| Crystal | Symmetry | System | measured | Method | Result |
|---|---|---|---|---|---|
| La2AuO2 | I4/mmm | - | - | MACE-MPA-0 (machine-learned potential) | lowest q = 0 optical phonon frequency ν_opt (minus sign if imaginary) 46.05 1/cm |
| PtCu | No. 99 | - | - | HSE06 | density of states within about 0.2 eV of the Fermi energy 0.402 states/eV per atom |
| SnGe4Si | No. 156 | - | - | MACE-MPA-0 (machine-learned potential) | bulk modulus B 65 GPa |
| Sn4SSe3 | No. 166 | - | - | PBEsol | volume 26 Å3/atom |
| TaNbVW | No. 216 | - | TaNbVW (Im-3m): density 12.65 g/cm³ (polycrystal, as-cast) | r2SCAN | ρ_calc 13.03 g/cm3; average nearest-neighbour interatomic distance 2.761 Å; length of lattice vector a 6.376 Å; average Ta-site bond length (8 nearest neighbors) 2.761 Å |
| K4SiGeP4 | I222 | - | - | HSE06 | calculated direct gap E_g,dir 2.293 eV |
| WMo2 | No. 2 | ε_biax = +3% in the (010) plane | - | r2SCAN+SOC | volume 16 Å3/atom |
| ScHf4N4 | No. 87 | - | - | PBEsol | lowest q = 0 optical phonon frequency ν_opt (minus sign if imaginary) 139.2 1/cm |
| ZrTi2Si2 | P4/mbm | - | - | PET-OMAD-S (machine-learned potential) | formation enthalpy -0.8 eV/atom |
| Ga3BP3Sb | P3m1 | - | - | HSE06 | calculated VBM–CBM gap 0.0 eV |
| MgGaAlSeSTe2 | No. 1 | ε_biax = +0.5% in the (010) plane | - | HISS | calculated VBM–CBM gap 3.0 eV |
| NbO-type tungsten mononitride | - | +2% (001) biaxial strain, out-of-plane dimension fixed | - | OFR2 | density of states within about 0.2 eV of the Fermi energy 0.298 states/eV per atom; energy relative to the unstrained structure 25.17 meV atom⁻¹; direction-averaged in-plane stress σ_ip (positive for tension) 17.06 GPa |